Simulation summary

r²SCAN+D4 gives monoclinic Hg₂WO₄ in C2/c, no. 15 a formation energy of -1.51 eV/atom. In the lab, Hg2WO4 (phase not stated) shows a formation enthalpy of -958 kJ/mol (298 K).
r²SCAN+rVV10 gives TlAgTeCl6 in P312 a formation energy of -0.84 eV/atom.
PBE predicts that cubic RhTiTe in F-43m, no. 216 has a formation energy of -0.54 eV/atom.
r2SCAN gives rhombohedral Al₆C₃N₂ in R-3m, no. 166 a formation energy of -0.68 eV/atom.